{"formula": "oxygen–xenon neutral-atom pair in isolation", "case": "pair energy minus the sum of the isolated-atom energies, lowest state found", "xc": "scalar-relativistic ωB97M-V", "remark": "not checked against measurements", "potential energy of interaction with the atoms 1.8 Å apart [eV]": 0.578, "potential energy of interaction with the atoms 2 Å apart [eV]": 0.508, "potential energy of interaction with the atoms 2.2 Å apart [eV]": 0.666, "potential energy of interaction with the atoms 2.4 Å apart [eV]": 0.295, "potential energy of interaction with the atoms 2.6 Å apart [eV]": 0.112, "potential energy of interaction with the atoms 2.8 Å apart [eV]": 0.025}
{"formula": "technetium–antimony neutral-atom pair in isolation", "case": "pair energy minus the sum of the isolated-atom energies, lowest state found", "xc": "scalar-relativistic ωB97M-V", "remark": "not checked against measurements", "potential energy of interaction with the atoms 1.4 Å apart [eV]": 47.68, "potential energy of interaction with the atoms 1.5 Å apart [eV]": 31.18, "potential energy of interaction with the atoms 1.6 Å apart [eV]": 19.59, "potential energy of interaction with the atoms 1.8 Å apart [eV]": 6.511, "potential energy of interaction with the atoms 2 Å apart [eV]": 0.886, "potential energy of interaction with the atoms 2.2 Å apart [eV]": -1.204}
{"formula": "an isolated pair of neutral Sb and I atoms", "case": "lowest electronic state found, relative to the separate atoms", "xc": "scalar-relativistic ωB97M-V", "remark": "not checked against measurements", "potential energy of interaction with the atoms 1.4 Å apart [eV]": 64.09, "potential energy of interaction with the atoms 1.5 Å apart [eV]": 43.92, "potential energy of interaction with the atoms 1.6 Å apart [eV]": 29.77, "potential energy of interaction with the atoms 1.8 Å apart [eV]": 12.62, "potential energy of interaction with the atoms 2 Å apart [eV]": 4.082, "potential energy of interaction with the atoms 2.2 Å apart [eV]": 0.034}
{"formula": "an isolated pair of neutral Be and Ne atoms", "case": "lowest electronic state found, relative to the separate atoms", "xc": "scalar-relativistic MP2", "remark": "not checked against measurements", "potential energy of interaction with the atoms 1.2 Å apart [eV]": 3.912, "potential energy of interaction with the atoms 1.3 Å apart [eV]": 2.800, "potential energy of interaction with the atoms 1.4 Å apart [eV]": 2.138, "potential energy of interaction with the atoms 1.5 Å apart [eV]": 1.716, "potential energy of interaction with the atoms 1.6 Å apart [eV]": 1.419, "potential energy of interaction with the atoms 1.8 Å apart [eV]": 0.991}
{"formula": "iron–rhodium neutral-atom pair in isolation", "case": "pair energy minus the sum of the isolated-atom energies, lowest state found", "xc": "scalar-relativistic ωB97M-V", "remark": "not checked against measurements", "potential energy of interaction with the atoms 0.6 Å apart [eV]": 1006.0, "potential energy of interaction with the atoms 0.7 Å apart [eV]": 543.0, "potential energy of interaction with the atoms 0.8 Å apart [eV]": 306.9, "potential energy of interaction with the atoms 0.9 Å apart [eV]": 180.2, "potential energy of interaction with the atoms 1 Å apart [eV]": 107.4, "potential energy of interaction with the atoms 1.1 Å apart [eV]": 63.95}
{"formula": "palladium–xenon neutral-atom pair in isolation", "case": "pair energy minus the sum of the isolated-atom energies, lowest state found", "xc": "scalar-relativistic Hartree-Fock", "remark": "not checked against measurements", "potential energy of interaction with the atoms 0.35 Å apart [eV]": 9196.6, "potential energy of interaction with the atoms 0.4 Å apart [eV]": 6386.2, "potential energy of interaction with the atoms 0.45 Å apart [eV]": 4634.7, "potential energy of interaction with the atoms 0.5 Å apart [eV]": 3448.7, "potential energy of interaction with the atoms 0.6 Å apart [eV]": 1964.0, "potential energy of interaction with the atoms 0.7 Å apart [eV]": 1143.1}
{"formula": "an isolated pair of neutral Ni and Os atoms", "case": "lowest electronic state found, relative to the separate atoms", "xc": "scalar-relativistic Hartree-Fock", "remark": "not checked against measurements", "potential energy of interaction with the atoms 0.8 Å apart [eV]": 413.0, "potential energy of interaction with the atoms 0.9 Å apart [eV]": 241.4}
{"formula": "an isolated pair of neutral N and As atoms", "case": "lowest electronic state found, relative to the separate atoms", "xc": "scalar-relativistic LDA", "remark": "not checked against measurements", "potential energy of interaction with the atoms 1.5 Å apart [eV]": -6.195}
{"formula": "technetium–cadmium neutral-atom pair in isolation", "case": "pair energy minus the sum of the isolated-atom energies, lowest state found", "xc": "scalar-relativistic MP2", "remark": "not checked against measurements", "potential energy of interaction with the atoms 1.5 Å apart [eV]": 29.30, "potential energy of interaction with the atoms 1.6 Å apart [eV]": 19.58, "potential energy of interaction with the atoms 1.8 Å apart [eV]": 9.064, "potential energy of interaction with the atoms 2 Å apart [eV]": 3.785, "potential energy of interaction with the atoms 2.2 Å apart [eV]": 1.369, "potential energy of interaction with the atoms 2.4 Å apart [eV]": 0.355}
{"formula": "titanium–cadmium neutral-atom pair in isolation", "case": "pair energy minus the sum of the isolated-atom energies, lowest state found", "xc": "scalar-relativistic LDA", "remark": "not checked against measurements", "potential energy of interaction with the atoms 0.3 Å apart [eV]": 7036.7, "potential energy of interaction with the atoms 0.35 Å apart [eV]": 4731.2, "potential energy of interaction with the atoms 0.4 Å apart [eV]": 3310.1, "potential energy of interaction with the atoms 0.45 Å apart [eV]": 2387.2, "potential energy of interaction with the atoms 0.5 Å apart [eV]": 1770.0, "potential energy of interaction with the atoms 0.6 Å apart [eV]": 1004.6}
{"formula": "an isolated pair of neutral Br and Bi atoms", "case": "lowest electronic state found, relative to the separate atoms", "xc": "scalar-relativistic LDA", "remark": "not checked against measurements", "potential energy of interaction with the atoms 0.35 Å apart [eV]": 9914.3, "potential energy of interaction with the atoms 0.4 Å apart [eV]": 6852.3, "potential energy of interaction with the atoms 0.45 Å apart [eV]": 4827.4, "potential energy of interaction with the atoms 0.5 Å apart [eV]": 3444.6, "potential energy of interaction with the atoms 0.6 Å apart [eV]": 1870.1, "potential energy of interaction with the atoms 0.7 Å apart [eV]": 1095.3}
{"formula": "an isolated pair of neutral Y and Pt atoms", "case": "lowest electronic state found, relative to the separate atoms", "xc": "scalar-relativistic Hartree-Fock", "remark": "not checked against measurements", "potential energy of interaction with the atoms 0.35 Å apart [eV]": 10282.6, "potential energy of interaction with the atoms 0.4 Å apart [eV]": 7081.2, "potential energy of interaction with the atoms 0.45 Å apart [eV]": 4968.3, "potential energy of interaction with the atoms 0.5 Å apart [eV]": 3517.2, "potential energy of interaction with the atoms 0.6 Å apart [eV]": 1887.1, "potential energy of interaction with the atoms 0.7 Å apart [eV]": 1094.3}
{"formula": "helium–copper neutral-atom pair in isolation", "case": "pair energy minus the sum of the isolated-atom energies, lowest state found", "xc": "scalar-relativistic CCSD(T)", "remark": "not checked against measurements", "potential energy of interaction with the atoms 1.2 Å apart [eV]": 3.243, "potential energy of interaction with the atoms 1.3 Å apart [eV]": 2.089, "potential energy of interaction with the atoms 1.4 Å apart [eV]": 1.423, "potential energy of interaction with the atoms 1.5 Å apart [eV]": 1.029, "potential energy of interaction with the atoms 1.6 Å apart [eV]": 0.785, "potential energy of interaction with the atoms 1.8 Å apart [eV]": 0.503}
{"formula": "an isolated pair of neutral Ne and Sc atoms", "case": "lowest electronic state found, relative to the separate atoms", "xc": "scalar-relativistic Hartree-Fock", "remark": "not checked against measurements", "potential energy of interaction with the atoms 1.5 Å apart [eV]": 6.533, "potential energy of interaction with the atoms 1.6 Å apart [eV]": 4.311, "potential energy of interaction with the atoms 1.8 Å apart [eV]": 2.009, "potential energy of interaction with the atoms 2 Å apart [eV]": 1.095, "potential energy of interaction with the atoms 2.2 Å apart [eV]": 0.713, "potential energy of interaction with the atoms 2.4 Å apart [eV]": 0.501}
{"formula": "aluminum–ruthenium neutral-atom pair in isolation", "case": "pair energy minus the sum of the isolated-atom energies, lowest state found", "xc": "scalar-relativistic LDA", "remark": "not checked against measurements", "potential energy of interaction with the atoms 0.2 Å apart [eV]": 10414.0, "potential energy of interaction with the atoms 0.25 Å apart [eV]": 6378.7, "potential energy of interaction with the atoms 0.3 Å apart [eV]": 4168.2, "potential energy of interaction with the atoms 0.35 Å apart [eV]": 2884.0, "potential energy of interaction with the atoms 0.4 Å apart [eV]": 2072.5, "potential energy of interaction with the atoms 0.45 Å apart [eV]": 1493.3}
{"formula": "argon–potassium neutral-atom pair in isolation", "case": "pair energy minus the sum of the isolated-atom energies, lowest state found", "xc": "scalar-relativistic ωB97M-V", "remark": "not checked against measurements", "potential energy of interaction with the atoms 0.15 Å apart [eV]": 11832.2, "potential energy of interaction with the atoms 0.2 Å apart [eV]": 6802.2, "potential energy of interaction with the atoms 0.25 Å apart [eV]": 4359.7, "potential energy of interaction with the atoms 0.3 Å apart [eV]": 2973.3, "potential energy of interaction with the atoms 0.35 Å apart [eV]": 2047.0, "potential energy of interaction with the atoms 0.4 Å apart [eV]": 1456.8}